First-principles data

We ran HSE06 on Nb on Hf's site next to Y on Hf's site in monoclinic HfO2 (P21/c) (charge -1, spin 1/2, about C1 symmetry, nucleus: Nb with 7 O at 2.00 to 2.26 Å, part of the defect and with the most spin) and found that its N↑ − N↓ in the atom's Voronoi cell is 0.766 electrons, its spin-up minus spin-down s occupation in the atom's PAW sphere is 0.005 electrons, its Np↑ − Np↓ in the atom's PAW sphere is 0.007 electrons and its d-orbital spin population in the atom's PAW sphere is 0.749 electrons.